Computed values

Crystal	Space group	Case	Functional	Remark	Lowest zone-center optical phonon frequency (negative if imaginary) [cm^-1]
fluorite-type cobalt disilicide	No. 225	-1% biaxial strain parallel to (111)	GFN1-xTB (tight binding)	-	312.7
cubic perovskite calcium tin oxide	No. 221	-	rigid-ion Morse (force field)	-	-37.86
AlBNAs	No. 187	-	PET-MAD-S 1.6+D3(BJ) (machine-learned potential)	doubtful: it relaxed to a cell whose proportions differ from the given one's by over 8%	37.73
HgZn$_{2}$O$_{3}$	No. 156	-	MACE-MPA-0 (machine-learned potential)	-	24.88
Ba$_{2}$AlVO$_{6}$	No. 25	-	PET-OMat-S (machine-learned potential)	-	-310.1
PtCd$_{2}$Zn	No. 123	-	optB88-vdW	-	70.71
CdAlS$_{2}$F	No. 123	-	PET-MAD-S 1.6 (machine-learned potential)	-	-184.8
Li$_{6}$SiWSe$_{8}$	No. 111	-	PET-OMAD-S (machine-learned potential)	-	11.90